crystal, space group, system, functional, remark, result, observed
intermetallic TiMoCu, P4/nmm, ε_biax = -1.5% in the (100) plane, PBEsol, -, electron-phonon coupling constant λ 0.246; electrons' mean free path at 300 K 10.57 nm, -
strontium fluorotitanate, R-3m, "(0001) in-plane biaxial strain of -2.25%, no out-of-plane cell relaxation", PBEsol, -, static dielectric constant 16.0, -
intermetallic Sr₂Ag₈ZnHg, P-6m2, -, HSE06, -, volume 22.4 Å³ per atom, -
RbLaSSe, R3m, -, PBEsol, -, volume 31.3 Å³ per atom, -
HgGaAlSeTe₃, P1, -, PET-OMAD-S (machine-learned potential), -, formation energy -0.36 eV per atom, -
Mn₂WCo₃Pt₃Ni₃, P-1, -, MACE-MPA-0 (machine-learned potential), -, bulk modulus 212 GPa, -
strontium iridium hydride (Sr₂IrH₅), I4mm, -, PBEsol+D3(BJ), -, bulk modulus 51 GPa, -
Mn₂Al₂SiGe, Imma, -, LDA, -, density of states within about 0.4 eV of the Fermi level 0.624 states/eV per atom; spin polarisation near the Fermi level -38.21 %; largest spin moment on one atom 1.794 μB, -
intermetallic Nb₂AlMo, P4/mmm, -, r²SCAN, -, "resistivity times mean free path, ρλ (in the basal plane) 10.86 10⁻¹⁶ Ω m²; resistivity times mean free path, ρλ (along c) 17.07 10⁻¹⁶ Ω m²", -
strontium rhodium arsenide (SrRhAs), P6₃/mmc, -, PET-OMat-S (machine-learned potential), -, volume 23.8 Å³ per atom, -
B₃N₂P, Imm2, -, PBEsol, doubtful, hole mass (harmonic mean over directions) 0.320 m_e, -
MgZn3Zr4Bi4, I4mm, -, PBEsol, -, density of states within about 0.4 eV of the Fermi level 0.468 states/eV per atom; shear modulus (Hill average) 34.73 GPa; Young's modulus (Hill average) 89.51 GPa; highest zone-centre vibration of the computed cell 281.4 cm⁻¹; energy of mixing from MgZrBi and ZnZrBi in the P4/nmm structure 11.28 meV/atom; Poisson's ratio (Hill average) 0.289, -
MgTl2S4, R-3m, -, r2SCAN+D3(BJ), -, volume 24.6 Å³ per atom, -
SrGa2SiN4, I-42m, -, PBEsol, -, elastic constant C13 125.9 GPa; elastic constant C33 132.1 GPa; elastic constant C44 109.0 GPa; Poisson's ratio (Hill average) 0.285; longitudinal speed of sound in a polycrystal 6.778 km/s; transverse speed of sound in a polycrystal 3.716 km/s, -
barium titanium nitride (BaTiN₂), I-42d, -, r2SCAN+D3(BJ), -, hole mass (harmonic mean over directions) 0.697 m_e, -
ScNbO4, C2/m, +2.4% biaxial strain in the (001) plane, G0W0+BSE, -, binding energy of the lowest direct exciton 0.957 eV; energy of the lowest bright exciton 4.753 eV; refractive index at 589 nm with excitons 2.143, -
niobium vanadium oxide (NbVO₅), P2₁/m, -, LDA+U, doubtful, mean electron effective mass 1.17 electron masses, -
cadmium mercury zinc telluride (CdHg₂ZnTe₄), Amm2, -, HISS, -, volume 33.0 Å³ per atom, -
NaSbSe₂, R-3m, ε_biax = +1.5% in the (11-20) plane, r²SCAN, -, theoretical smallest direct gap 1.202 eV, "unstrained NaSbSe2 (Fm-3m): band gap 1.3 eV (298 K, approximate)"
intermetallic TiRh₂Zn, P4/mmm, -, MS-PBEl, -, density of states within about 0.2 eV of the Fermi level 0.267 states/eV per atom; mean Fermi velocity 2.935 10⁵ m/s, -
intermetallic Au₃In, Pmmn, ε_biax = +1.5% in the (001) plane, WC, -, density of states within about 0.2 eV of the Fermi level 0.332 states/eV per atom, -
intermetallic Zr₂Pt₂GaAl, P-6m2, -, r²SCAN, -, volume 17.2 Å³ per atom, -
cesium rubidium cadmium phosphide (CsRbCd₂P₂), P4mm, ε_biax = +0.8% in the (001) plane, PET-MAD-S 1.6+D3(BJ) (machine-learned potential), -, lowest optical phonon at the zone centre (negative if imaginary) 65.61 cm⁻¹, -
scandium gallium oxide (ScGaO₃), R32, -, LDA, -, theoretical smallest direct gap 4.018 eV, -
K₅AgO₂S, P4/mmm, -, SCAN+rVV10, -, mean electron effective mass 1.09 electron masses, -
intermetallic Lu₂Ga, I4/mmm, constrained to the Y₂Ga lattice, SCAN, -, density of states within about 0.2 eV of the Fermi level 0.749 states/eV per atom; mean Fermi velocity 3.726 10⁵ m/s, -
intermetallic CaLaRh₂, Fm-3m, -, optB88-vdW, -, density of states within about 0.2 eV of the Fermi level 0.534 states/eV per atom; mean Fermi velocity 5.222 10⁵ m/s, -
Ga₂InAsSb₂, Imm2, +4.5% axial strain in the [001] direction, vdW-DF-C09, -, "energy relative to the unstrained cell 9.694 meV/atom; uniaxial stress, positive in tension 2.476 GPa", -
A15 Mo3Sn, Pm-3n, -, LAK, -, formation energy 0.10 eV per atom, -
strontium lanthanum ruthenium oxide (Sr₂LaRuO₆), R-3, -, rSCAN, not the ground state, largest spin moment on one atom 2.131 μB, -
strontium platinum oxide (Sr₂PtO₄), Imma, -, PBEsol, -, theoretical smallest direct gap 1.190 eV, -
intermetallic TaWAl₂, Pm, -, PBEsol, -, bulk modulus 182 GPa, -